Computed values

Within PBE, monoclinic Ge2 N4 Si1 [No. 11] (under biaxial strain of +1.5% in the (001) plane) is found to have a directionally averaged hole effective mass (harmonic mean) of 1.289 m0 and an average in-plane normal stress (+ tensile, − compressive) of 5.342 GPa.

monoclinic Cd2 Mg1 Te4 Zn1 [No. 8] was studied in GLLB-SC, where its directionally averaged hole effective mass (harmonic mean) equals 0.276 m0.

Within optB88-vdW, rhombohedral Au1 C2 N2 Na1 [No. 148] (remark: doubtful) is found to have a directionally averaged hole effective mass (harmonic mean) of 0.395 m0.

orthorhombic Ca2 In2 O5 [No. 46] (under biaxial strain of +1% in the (001) plane) was studied in r2SCAN (remark: doubtful), where its directionally averaged hole effective mass (harmonic mean) equals 0.909 m0.

A sheet of Hf1 Se4 Zr1 (uniaxially strained in-plane by +2.4%, normal to a shortest lattice vector, remaining dimensions unchanged) was studied in PBEsol, where its directionally averaged hole effective mass (harmonic mean) equals 0.163 m0, its strain energy equals 4.584 meV/atom and its σ2D (uniaxial, tensile positive) equals 1.586 N/m.

Within PBE, rhombohedral scandium aluminate [No. 155] (remark: doubtful) is found to have a directionally averaged hole effective mass (harmonic mean) of 1.775 m0.

monoclinic Ga2 In1 N3 [No. 8] (under biaxial strain of +1% in the (100) plane) was studied in PBE, where its directionally averaged hole effective mass (harmonic mean) equals 0.161 m0, its strain energy equals 2.639 meV/atom and its average in-plane normal stress (+ tensile, − compressive) equals 3.263 GPa.

Within PBE, Pb2TiHfO6 [Amm2] is found to have a directionally averaged hole effective mass (harmonic mean) of 0.543 m0.

orthorhombic Se1 Te2 Zn3 [No. 21] was studied in vdW-DF-C09, where its directionally averaged hole effective mass (harmonic mean) equals 0.202 m0 and its relative energy E_rel (reference: I4̄m2 ordering) equals 0.041 meV/atom.

monoclinic C1 O4 Si1 [No. 5] (under an applied pressure of 2.5 GPa) was studied in PBEsol (remark: doubtful), where its directionally averaged hole effective mass (harmonic mean) equals 5.896 m0.

Within LDA, HfTi3O8 [P2/m] (-1.5% biaxial strain in the (100) plane, other dimensions held) is found to have a directionally averaged hole effective mass (harmonic mean) of 2.288 m0, a strain energy of 9.199 meV/atom and an average in-plane normal stress (+ tensile, − compressive) of -8.977 GPa.

Within PBEsol, MgZnSeTe [R3m] is found to have a directionally averaged hole effective mass (harmonic mean) of 0.248 m0, a GH of 18.26 GPa, a polycrystalline Young's modulus (Hill) of 48.67 GPa, a stiffness matrix element C11 of 81.09 GPa and a stiffness matrix element C12 of 37.04 GPa.

trigonal Al1 Ga3 N4 [No. 156] (under biaxial strain of +1% in the (0001) plane) was studied in LDA, where its directionally averaged hole effective mass (harmonic mean) equals 0.514 m0, its strain energy equals 2.964 meV/atom and its average in-plane normal stress (+ tensile, − compressive) equals 4.454 GPa.

Within PBE, GeSi3O8 [P3] (at 1.5 GPa) is found to have a directionally averaged hole effective mass (harmonic mean) of 1.837 m0.

Within PBEsol+D3(BJ), rhombohedral Al1 As1 P1 Tl1 [No. 160] is found to have a directionally averaged hole effective mass (harmonic mean) of 0.084 m0.

Within PBE, trigonal Cd4 Se1 Te3 [No. 156] (under biaxial strain of -1% in the (0001) plane) (remark: doubtful: the gap is so narrow that the bands may be inverted) is found to have a directionally averaged hole effective mass (harmonic mean) of 0.121 m0.

Within LDA, tetragonal Ag1 Cs1 F2 [No. 123] is found to have a directionally averaged hole effective mass (harmonic mean) of 1.844 m0.

HfSiC2 [P63mc] was studied in WC, where its directionally averaged hole effective mass (harmonic mean) equals 0.382 m0.

rhombohedral Al5 As2 P1 Sb2 [No. 160] was studied in r2SCAN, where its directionally averaged hole effective mass (harmonic mean) equals 0.289 m0.

trigonal S1 Se5 Zn6 [No. 156] was studied in PBE, where its directionally averaged hole effective mass (harmonic mean) equals 0.288 m0.

rock-salt CsF [Fm-3m] (at 1 GPa) was studied in LDA, where its directionally averaged hole effective mass (harmonic mean) equals 1.683 m0.

antifluorite potassium hexachloroplatinate [No. 225] was studied in PBE, where its directionally averaged hole effective mass (harmonic mean) equals 2.616 m0.

Within LAK, ScTaO4 [P-1] (remark: doubtful) is found to have a directionally averaged hole effective mass (harmonic mean) of 4.066 m0.

Within LDA, cubic LaAlO3 [Pm-3m] (+1.6% biaxial strain in the (001) plane, other dimensions held) (remark: doubtful) is found to have a directionally averaged hole effective mass (harmonic mean) of 0.895 m0.